Q: What does DFT (PBEsol) give for Zr at the (11-21)[1-100] symmetric tilt grain boundary in hcp Ru (one solute atom per 0.84 nm²) (remark: only its sign in r2SCAN was checked against measurements)?
A: The solute-induced change in the work of separation per solute atom in the Rice-Wang model, lowest-energy site on either fracture surface (negative = embrittling) is -1.57 eV.